compound; symmetry; system; functional; result
ZrFe₄P₁₂; Im-3; Fe-57 Moessbauer spectrometry; r²SCAN; "isomeric shift of Fe referred to alpha iron -0.05 mm/s; nuclear quadrupole splitting of Fe 0.68 mm/s; V_zz(Fe) 4.10 ×10²¹ V/m²; EFG asymmetry (Fe) 0.00"
FePSe; P2₁/c; Fe-57 Moessbauer spectrometry; r²SCAN; "isomeric shift of Fe referred to alpha iron 0.17 mm/s; nuclear quadrupole splitting of Fe -1.02 mm/s; V_zz(Fe) -6.01 ×10²¹ V/m²; EFG asymmetry (Fe) 0.32"
Ti₈FeCu₃; P4/mmm; Fe-57 Moessbauer spectrometry; r²SCAN; "isomeric shift of Fe referred to alpha iron -0.30 mm/s; nuclear quadrupole splitting of Fe 0.14 mm/s; V_zz(Fe) 0.86 ×10²¹ V/m²; EFG asymmetry (Fe) 0.00"
Ti2FeNiSb2; R3m; 57Fe Mössbauer spectrum; r²SCAN; "isomeric shift of Fe referred to alpha iron 0.02 mm/s; nuclear quadrupole splitting of Fe 0.26 mm/s; V_zz(Fe) 1.54 ×10²¹ V/m²; EFG asymmetry (Fe) 0.00"
C₁₄H₂₀BClFeOSn; P-1; Fe-57 Moessbauer spectrometry; r²SCAN+rVV10; "isomeric shift of Fe referred to alpha iron 0.41 mm/s; nuclear quadrupole splitting of Fe 1.82 mm/s; V_zz(Fe) 10.9 ×10²¹ V/m²; EFG asymmetry (Fe) 0.14"
GdFeGeO₅; Pbam; Fe-57 Moessbauer spectrometry; r²SCAN; "isomeric shift of Fe referred to alpha iron 0.46 mm/s; nuclear quadrupole splitting of Fe 0.43 mm/s; V_zz(Fe) 2.56 ×10²¹ V/m²; EFG asymmetry (Fe) 0.21; m_spin(Fe, atomic sphere) 3.90 Bohr magnetons"
FeSi₃; P2₁/m; Fe-57 Moessbauer spectrometry; r²SCAN; "isomeric shift of Fe referred to alpha iron 0.05 mm/s; nuclear quadrupole splitting of Fe 0.72 mm/s; V_zz(Fe) 3.78 ×10²¹ V/m²; EFG asymmetry (Fe) 0.94"
TaFeRuGa; F-43m; Fe-57 Moessbauer spectrometry; r²SCAN; "isomeric shift of Fe referred to alpha iron 0.31 mm/s; nuclear quadrupole splitting of Fe 0.00 mm/s"
FeGeSe; P2₁/c; Fe-57 Moessbauer spectrometry; r²SCAN; "isomeric shift of Fe referred to alpha iron 0.34 mm/s; nuclear quadrupole splitting of Fe 1.63 mm/s; V_zz(Fe) 8.59 ×10²¹ V/m²; EFG asymmetry (Fe) 0.95"
FePdP6; C2/m; 57Fe Mössbauer spectrum; r²SCAN; "isomeric shift of Fe referred to alpha iron -0.02 mm/s; nuclear quadrupole splitting of Fe -0.47 mm/s; V_zz(Fe) -2.68 ×10²¹ V/m²; EFG asymmetry (Fe) 0.53"
Ta₂FeNiSn₂; I-42d; Fe-57 Moessbauer spectrometry; r²SCAN; "isomeric shift of Fe referred to alpha iron -0.15 mm/s; nuclear quadrupole splitting of Fe 0.13 mm/s; V_zz(Fe) 0.79 ×10²¹ V/m²; EFG asymmetry (Fe) 0.00"
C₁₉H₁₁F₃FeO₄; P-1; Fe-57 Moessbauer spectrometry; r²SCAN+rVV10; "isomeric shift of Fe referred to alpha iron -0.12 mm/s; nuclear quadrupole splitting of Fe 1.89 mm/s; V_zz(Fe) 10.4 ×10²¹ V/m²; EFG asymmetry (Fe) 0.77"
YbFePoO₆; P-31c; Fe-57 Moessbauer spectrometry; r²SCAN; "isomeric shift of Fe referred to alpha iron 0.48 mm/s; nuclear quadrupole splitting of Fe 1.29 mm/s; V_zz(Fe) 7.75 ×10²¹ V/m²; EFG asymmetry (Fe) 0.12; m_spin(Fe, atomic sphere) 1.02 Bohr magnetons"
LaFeCoP₂; I-4m2; Fe-57 Moessbauer spectrometry; r²SCAN; "isomeric shift of Fe referred to alpha iron 0.16 mm/s; nuclear quadrupole splitting of Fe -0.30 mm/s; V_zz(Fe) -1.81 ×10²¹ V/m²; EFG asymmetry (Fe) 0.00"
C₁₄H₁₄FeO₇; P2₁; Fe-57 Moessbauer spectrometry; r²SCAN+rVV10; "isomeric shift of Fe referred to alpha iron -0.18 mm/s; nuclear quadrupole splitting of Fe -1.31 mm/s; V_zz(Fe) -7.44 ×10²¹ V/m²; EFG asymmetry (Fe) 0.61"
YbFe₂P₂; I4/mmm; Fe-57 Moessbauer spectrometry; r²SCAN; "isomeric shift of Fe referred to alpha iron 0.20 mm/s; nuclear quadrupole splitting of Fe -0.07 mm/s; V_zz(Fe) -0.39 ×10²¹ V/m²; EFG asymmetry (Fe) 0.00; m_spin(Fe, atomic sphere) 0.74 Bohr magnetons"